We ran PBE on Y₂Sc₃AlIn₂N₈ (space group Pmm2) (remark: doubtful) and found that its mean clamped-ion dielectric constant is 9.512 and its polarization-averaged long-wavelength refractive index is 3.084.
We ran r2SCAN on Ta replacing Ti (TaTi) in ZrTiSi₂ (space group Pmn2₁) (Ta doping level: 25%) and found that its lattice constant a is 3.723 Å, its unit cell dimension b is 6.748 Å, its cell parameter along the c axis is 5.170 Å, its mean distance between the dopant and its 7 nearest neighbours is 2.662 Å and its relative change in volume per atom is 0.056 %.
We ran PBEsol on a neutral N vacancy (VN) (next to 2 Nb and 4 Zr) in ZrNbN₂ (space group Pmma) (vs. pure elements, 32 atoms/cell) and found that its ΔEf is 3.27 eV.
We ran PBEsol on the (010) facet of CaCd₂C₃N₆ (space group C2/m) (thickness t = 10.7 Å) and found that its calculated Eg^dir is 2.814 eV.